α-cristobalite SiO₂(101) with a single-silanol density of 4.9 nm⁻², reaction O-AlMe(OiPr)* + NH3 → O-AlMe(NH2)* + iPrOH (co-reactant's ligand exchange; following O-H* + AlMe2(OiPr) → O-AlMe(OiPr)* + CH4; the grafted Al is bonded to one O and one OH of the surface), simulation cell of area 1.63 nm² by HSE06-D3(BJ)//r2SCAN+rVV10 (remark: not checked against measurements; includes a rearrangement of the surface) -> adsorption energy before reaction (negative if bound) -0.86 eV
4H-SiC [P63mc], O on C's site next to Sc on Si's site, 4H polytype, charge 0, spin 1/2, on the hexagonal site of C and the quasi-cubic site of Si, about C1 symmetry, nucleus: Sc with 1 O at 2.05 Å and 3 C at 2.11 to 2.15 Å, part of the defect, 3.05 Å from the atom with the most spin by PBEsol on HSE06 geometries (remark: not checked against measurements) -> quadrupole coupling eQVzz/h of ⁴⁵Sc 14.0 MHz
amorphous In-Ga mixed oxide with a molar In-to-Ga ratio of 2:1, Ga atom (with a share of the trapped electrons; neighbours O at 1.82, 1.86, 1.92 and 1.94 Å; nearest metal In at 3.01 Å; 1.99 Å from the defect) at an O vacancy (charge 0; the missing O was bonded to 1 In and 2 Ga; nearest metals Ga at 1.7 Å, Ga at 2.0 Å, In at 2.4 Å, In at 2.9 Å and Ga at 3.7 Å) by HSE06 ΔSCF on r2SCAN geometries (remark: not checked against measurements; a learned potential made the glass; it may ionize in a larger cell) -> core-level Ga 2p binding-energy shift (relative to its element's mean in the defect-free film) -0.10 eV
freestanding (001)-oriented Hf₀.₅Zr₀.₅O₂ thin film 6 cation layers thick, cut from the ferroelectric orthorhombic Pca2_1 phase, [001] polar axis, alternating Hf/Zr cation planes, F⁻ adsorption on the positive face and F-for-O substitution on the negative face, 3 of each per 53 Å² (1×2) cell by r2SCAN+rVV10 (remark: not checked against measurements; includes the effect of the field from its faces' net charge; it may have no barrier to the lower form; rough, as the bare film leaves this phase; only metastable) -> energy change from the bare film (per pair of charges put on the faces, taking up HF and giving off H2O, negative if favorable) -2.439 eV
Heusler Ni2HfAl [Fm-3m] by RPBE + Boltzmann transport (remark: the same calculation in r2SCAN missed its lab check) -> phonon-limited resistivity at 295 K 36.2 μΩ cm, phonon-limited resistivity at 373 K 46.1 μΩ cm
wurtzite ZnO [P6₃mc], Ag_Zn-V_Zn pair, total magnetization (μB): 2 for q = +1, 1 for q = 0 by HISS (remark: the spin is unsure; a lower electronic state was found; such barriers missed their lab check, and real ones can be far lower) -> classical capture barrier from the configuration-coordinate curves (hole capture at charge 0) 0.01 eV, Marcus capture barrier (hole capture at charge 0) 0.02 eV
HfF₄(1̄11) slab, reaction Hf(OCH3)4* → Hf vacancy + Hf(OCH3)4(g) at a top Hf atom (originally bonded to 6 F), cell area 1.78 nm² by r2SCAN+rVV10 (remark: not checked against measurements; a state may be metastable) -> desorption energy of the etch product 3.82 eV
a bilayer of PtSSe (Se-Pt-S from the bottom) on GaS in AbbA CaB stacking, sites lettered from the bottom, anions in capitals, strained to a common lattice by rev-vdW-DF2 (remark: not checked against measurements) -> valence band maximum relative to the vacuum above -6.530 eV, conduction band minimum relative to the vacuum above -5.035 eV
CH₃C(O)OOH + GeF₂(OH)(SiH₃) reaction yielding CH₃COOH + GeF₂(OH)(OSiH₃) in water, 1 mol dm⁻³ in pure water, undissociated forms, no explicit solvent by PBE0-D3(BJ)/SMD//B3LYP-D4 (remark: checked against only a few measurements) -> Gibbs energy of reaction at 25 °C -398.9 kJ/mol
a bilayer of GaSe-type GaInSe2 (Se-Ga-In-Se from the bottom) on ZrSe2 with its upper layer shifted 5/12 of the cell's long diagonal from AbC CbbC stacking, sites lettered from the bottom, anions in capitals, strained to a common lattice, AbC AccA is at 1/3 by r2SCAN+rVV10 (remark: not checked against measurements) -> energy relative to AbC AccA stacking 10.26 meV per unit cell, interlayer spacing between the facing atomic planes 3.242 Å, electrostatic potential step (vacuum above minus below) -233.3 mV
BN in the cubic F-43m structure with 6.25% of the N atoms replaced by Si (5.3×10²¹ cm⁻³), ordered neutral dopants, r2SCAN lattice parameters of the pristine host, site symmetry -43m, spin-orbit coupling neglected by LAK on r2SCAN geometries (remark: not checked against measurements; another form is close in energy, and other methods may prefer it; its carriers are neither clearly free nor bound) -> shift on doping of the lowest level into which the conduction band edge splits (minority spin) 0.007 eV, spectral weight of the lowest level into which the conduction band edge splits (minority spin) 66 %, shift on doping of the second-lowest level into which the conduction band edge splits (minority spin) 0.050 eV, spectral weight of the second-lowest level into which the conduction band edge splits (minority spin) 29 %
Al substituting for Si at the coincidence interface of tetragonal WSi₂(110) with Si-terminated 3C-SiC(111), Γ = 1/0.71 atoms/nm², 4:9 interface supercell, twisted by 0.2°, SiC lattice strained -1.7% and -2.5% by DFT (r2SCAN) (remark: not checked against measurements; an idealized interface, with no sites tried inside the SiC) -> segregation energy from a substitutional site in bulk WSi2 (negative if bound) (most stable site) 0.12 eV
alpha-Al₂O₃ [R3̄c], Hf_Al-V_Al pair, charge 0, spin 1, about C1 symmetry, nucleus: O with 3 Al at 1.88 to 1.95 Å, with the most spin by hybrid DFT (HSE06) -> net p spin on the atom (in its PAW sphere) 0.649 electrons
Mg-doped tetragonal (P42/nmc) Hf₀.₇₅Zr₀.₂₅O₂ with Mg on 3.12% of cation sites and compensating vacancies on 1.56% of O sites, unstressed, disorder represented by a single Hf₂₃Zr₈MgO₆₃ quasirandom cell by r2SCAN+rVV10 (remark: not checked against measurements) -> calculated band gap (counting any defect levels) 4.74 eV
otherwise clean GaAs(111)A 2×2 surface, reaction H2(g) + Cl* → H* + HCl(g) (exchange with a surface group; the molecule's H atom bonds to the surface group's Cl atom, and the rest of the molecule stays on the surface) at a surface Ga atom, H* on an As next to the site, 1.66 nm² cell by HSE06-D3(BJ)//r2SCAN+rVV10 (remark: not checked against measurements) -> adsorption energy before reaction (negative if bound) -0.11 eV, reaction energy (from the separated reactants to the separated products) 1.19 eV, reaction energy (from the separated reactants to the adsorbed products, before desorption) 0.79 eV, desorption energy of the gaseous product 0.40 eV
O(2×2)/Ru(0001) surface with hcp-site O at 1/4 ML coverage, O atom (bonded to S) of intact adsorbed SO2, surface coverage 0.99 nm⁻² by r2SCAN+rVV10 -> bond length O-S 1.45 Å, height above the adsorbate-free surface's top heavy atom 2.0 Å
lone Cu atom adsorbed on Al(111) with both in-plane lattice constants expanded by 3% by DFT (PBEsol) (remark: the same calculation in r2SCAN+rVV10 missed its lab check on metal adatoms) -> adsorption energy from the free atom (negative if bound) -3.298 eV
organosilicate glass (SiCOH) with one methyl group to three Si (modelled as Si30C10O55H30), reaction Si-O + H2S → Si-SH + H-O of one molecule with one Si-O bond, at one 1.62 Å bond picked as typical, with the attacked Si bonded to 4 O, and the leaving O to 2 Si at an angle of 136° to the bond, at the transition state by r2SCAN+rVV10 (remark: the glass is a bond-switching model; the highest of 2 saddles) -> Bader charge of the attacked Si 3.10 e, Bader charge of the leaving O -1.47 e, Bader charge of the molecule's S -0.64 e, Bader charge of the transferred H 0.62 e
initially clean ZrN(100) after adsorption of 1.2 H atoms per nm², cell area 0.84 nm² by RPBE//r2SCAN+rVV10 -> work function 2.96 eV, change in work function from the unmodified surface 0.84 eV
antipolar orthorhombic (Pbca) Hf0.5Zr0.5O2 with C on 3.12% of the anion sites and compensating vacancies on 3.12% of the O sites, stress-free, one quasi-random Hf16Zr16C2O60 cell by DFT (r2SCAN) (remark: not checked against measurements) -> energy relative to the polar Pca21 phase -5.1 meV per formula unit
hydroxylated (1̄11) surface of monoclinic ZrO₂ with 4.5 bridging OH groups per nm², C atom (bonded to 3 H and Pt; one of 3 alike) of intact adsorbed Pt(MeCp)Me3, surface coverage 0.75 nm⁻² by r2SCAN+rVV10 -> bond length C-H 1.09 Å, bond length C-Pt 2.06 Å, height above the adsorbate-free surface's top heavy atom 4.2 Å
the gas-phase reaction CH2CCHNCH2 → CH2NCHCCH + H by rev-vdW-DF2//PBE0-D3(BJ) (remark: not checked against measurements) -> reaction enthalpy at 298 K 352.9 kJ/mol
RuAl [Pm3̄m], brittle cleavage along a (110) sheet of Si solutes occupying Ru lattice sites, 1.99 Si/nm² (1 per 4 in-plane primitive cells), charge-neutral cell, cleaved between planes 2.11 Å apart, Ru and Al in the outermost layer of both faces by DFT (r2SCAN) (remark: r2SCAN probably overstates the clean faces' magnetism) -> rigid separation energy (at a rigid opening of 0.25 Å) 0.364 J/m², rigid separation energy (at a rigid opening of 0.45 Å) 0.954 J/m², rigid separation energy (at a rigid opening of 0.54 Å) 1.248 J/m², rigid separation energy (at a rigid opening of 0.65 Å) 1.606 J/m², rigid separation energy (at a rigid opening of 0.9 Å) 2.354 J/m², rigid separation energy (at a rigid opening of 1.4 Å) 3.402 J/m²
Ir(111) covered by a quarter monolayer of fcc-hollow O in a (2×2) structure, band of the symmetric Pt-C stretch of CH3 bonded to Pt (one mode per cell) at the reacting site after the step Pt(MeCp)Me3 → C9H15Pt* + H* (Pt(MeCp)Me3 dissociates at a C-H bond of the ring's methyl), simulation cell of 1.0 nm² by DFT (PBEsol) (remark: such values missed their lab check in r2SCAN+rVV10; the product may have lower forms) -> harmonic wavenumber 566 cm-1